{"compound": "the gas-phase dissociation Nb(O)HEt2⁺ (rearranged) → Nb(O)Et2 + H⁺", "method": "ωB97M-V//ωB97X-D3(BJ)", "remark": "not checked against measurements", "dissociation energy D_0 [eV]": 9.41}
{"compound": "gas-phase dissociation ZrH(vinyl)3⁺ (rearranged) → ZrH(vinyl)2⁺ + C2H3", "method": "ωB97M-V//ωB97X-D3(BJ)", "remark": "not checked against measurements", "dissociation energy D_0 [eV]": 3.75}
{"compound": "gas-phase dissociation V(OH)(OEt)3⁺ → V(OEt)3⁺ + OH", "method": "ωB97M-V//ωB97X-D3(BJ)", "remark": "not checked against measurements", "dissociation energy D_0 [eV]": 3.38}
{"compound": "the gas-phase dissociation Nb(tBu)Cl4⁺ (in loosely held pieces) → NbCl4 + tBu⁺", "method": "ωB97M-V//ωB97X-D3(BJ)", "remark": "not checked against measurements", "dissociation energy D_0 [eV]": 0.38}